Calculated properties

1. Ti2SiGe (P2/m), antimony replacing germanium (Sb_Ge), 1 in every 6, with +1.5% equibiaxial strain parallel to (001) in the ordered crystal's frame: r2SCAN meta-GGA density of states within about 0.4 eV of the Fermi level 0.574 states/eV per atom
2. Mn3Sn (P6_3/mmc), (0001) surface plane, 6.5 Å slab: CHGNet 0.3.0 (machine-learned potential) surface energy 1.18 J/m2
3. MoW2Se3Te3 (Cm): PBE+D3(BJ) formation energy -0.34 eV/atom
4. Au4Cu (C2/m), (001) surface plane, 17.5 Å slab: DFT-LDA (remark: doubtful: it includes the strain energy of another functional's geometry) surface energy 1.19 J/m2 [measured: Cu0.2Au0.8 (alloy): mean surface energy 1.14 J/m² (1123 K)]
5. InGa4Sb5 (Cm), zinc replacing gallium (Zn_Ga) (site 1 of 4), dopant: Zn, 25%: DFT (PBEsol) lattice constant a 7.550 Å, lattice constant b 4.360 Å, lattice constant c 17.99 Å, mean distance from the doped site to its 4 nearest neighbours 2.616 Å, change in volume per atom -1.751 %
6. NiAl4 (I4/m), (110) surface plane, 8.6 Å slab: MACE-MPA-0 (machine-learned potential) surface energy 0.54 J/m2
7. MgHgTe2 (R3m), (11-20) surface, 6.9 Å film: PET-OMAD-S (machine-learned potential) surface energy 0.27 J/m2
8. MoSSe (Cm), freestanding sheet, layer count 1: r2SCAN+D3(BJ) cleavage energy 0.43 J/m2
9. MgCu2 (R-3m), indium replacing magnesium (In_Mg), biaxial ε∥ = -1.5% on (111), doping level 1/8: SevenNet-0 (machine-learned potential) substitution energy 0.23 eV
10. AlIr (R-3m), (11-20) surface plane, 4.2 Å slab: PBE+SOC (remark: doubtful) density of states within about 0.2 eV of the Fermi level 0.918 states/eV per atom
11. CoPtSi2 (P21): MACE-MPA-0 (machine-learned potential) shear modulus (Hill average) 43.87 GPa, Young's modulus (Hill average) 122.9 GPa, Poisson's ratio (Hill average) 0.401, longitudinal speed of sound in a polycrystal 5.110 km/s, transverse speed of sound in a polycrystal 2.076 km/s, elastic Debye temperature 300.3 K
12. Ta5NbN3 (Cm): DFT (PBEsol) density of states within about 0.4 eV of the Fermi level 0.371 states/eV per atom, energy of mixing from Nb2N and Ta2N in the P-31m structure -2.619 meV/atom
13. Zn2SiO4 phase II, (110) surface plane, 7.5 Å slab: DFT (PBEsol) mean distance to the nearest neighbour 1.700 Å, distance between the film's outermost nuclei 7.058 Å, shortest distance between two atoms 1.595 Å
14. TaVN2 (P-6), Nb substituting for Ta (site 1 of 3), 11.1% Nb: r2SCAN meta-GGA lattice constant a 5.067 Å, lattice constant c 5.665 Å, mean distance from the doped site to its 6 nearest neighbours 2.165 Å, change in volume per atom -0.065 %
15. Pd3Ni (C2/c), (001) surface plane, 8.8 Å slab: r2SCAN meta-GGA (remark: doubtful: it includes the strain energy of another functional's geometry) surface energy 1.53 J/m2
16. α-MoSi2 (I4/mmm), (110) surface plane, 13.5 Å slab: r2SCAN meta-GGA density of states at the Fermi level 0.265 states/eV per atom